First-principles data

| crystal | space group | system | method | calculated E_gap [eV] | lab value |
|---|---|---|---|---|---|
| Ge3 Mo1 Si1 W1 | Amm2 | - | DFT (PBEsol) | 0.00 | - |
| Mg2 S1 Se4 Zn3 | Cm | (010) surface plane, 8.1-Å-thick slab | DFT (r2SCAN) | 2.92 | - |
| Hf1 S6 Sn2 | P-31m | nanosheet, 3-layer stack | OFR2 | 1.10 | - |
| Ga2 In3 P5 | I-4m2 | - | DFT (r2SCAN) | 1.33 | - |
| CoPtCu | I4mm | (100) surface, 4.0 Å film | hybrid DFT (HSE06) | 0.00 | - |
| Hf2 Pt3 S7 Se3 | Cm | nanosheet, 2-layer stack | optB88-vdW | 0.73 | - |
| 1T-NbSe2 | - | - | optB88-vdW | 0.00 | NbSe2 (P63/mmc): band gap 0 eV (a metal, no gap) |
| chalcopyrite ZnSnN2 | - | (110) surface plane, 5.0-Å-thick slab | hybrid DFT (HSE06) | 1.49 | - |
| Cr6 Ge6 Zr1 | P6/mmm | - | DFT (PBEsol) | 0.00 | - |
| Li1 Rb1 S2 Zn1 | I-4m2 | - | hybrid DFT (HSE06) | 3.65 | - |
| hcp Ba | P63/mmc | (10-10) surface, 15.0 Å film | hybrid DFT (HSE06) | 0.00 | bulk Ba (phase not stated): band gap 0 eV (metallic, no gap) |
| Co1 Fe3 Ni8 | Fmmm | - | PBEsol+DMFT | 0.00 | - |
| Al1 Nb2 Ta1 | P4/mmm | (110) surface plane, 7.2-Å-thick slab | hybrid DFT (HSE06) | 0.00 | - |
| Cr7 Nb1 | C2/m | - | hybrid DFT (HSE06) | 0.00 | - |
| Ti2Nb3N5 | I4/mmm | - | DFT (LDA) | 0.00 | - |
| Fe4 Ni1 Pt4 | I4/mmm | (100) surface plane, 8.1-Å-thick slab | hybrid DFT (HSE06) | 0.00 | - |
| Cd1 P2 Si1 | I-42d | (110) surface plane, 14.0-Å-thick slab | DFT (r2SCAN) | 1.36 | bulk Cd1 P2 Si1 (I-42d): band gap 2.2 eV |
| NiCu4Al2 | R3m | (11-20) surface, 4.0 Å film | DFT (PBEsol) | 0.00 | - |
| Co2 Mo1 | - | (001)-oriented film, film thickness ca. 8 Å, {0001} surface in the underlying hexagonal setting, Ni substitution at the outermost Co positions | HISS | 0.00 | - |
| Mn2 Ti7 | C2/m | - | DFT (PBEsol) | 0.00 | - |
| Al1 As2 In2 N1 | P3m1 | - | HSEsol | 0.00 | - |
| CaCo2Sn2 | I4/mmm | (100) surface, 4.2 Å film | PBEsol+DMFT | 0.00 | - |
| Mo3 S7 Se1 W1 | Cm | - | GW (G₀W₀@r2SCAN) | 1.33 | - |
| Mg2 Ni1 O4 | Cmmm | - | DFT (PBEsol) | 1.22 | - |
| Bi1 Ga1 La1 Sb1 | C222_1 | - | hybrid DFT (HSE06) | 0.00 | - |
| Cd2 Po1 S1 | I-42d | - | hybrid DFT (HSE06) | 0.76 | - |
| Po1 Te1 Y2 | P4/mmm | - | hybrid DFT (HSE06) | 0.00 | - |
| Bi7 Hf4 Sb1 | I-42m | - | HSE12s+SOC | 0.00 | - |
| CuIn2Sb2 | P21/c | (001) surface, 11.2 Å film | DFT (r2SCAN) | 0.00 | - |
| Ge4 Ir1 Pt1 | - | (110)-oriented film, ca. 8 Å thick | TM | 0.00 | - |
| YLuS3 | Cmcm | - | hybrid DFT (HSE06) | 1.58 | - |
| Cu2 La1 P2 | P4/nmm | (100) surface plane, 8.4-Å-thick slab | PBEsol+SOC | 0.00 | - |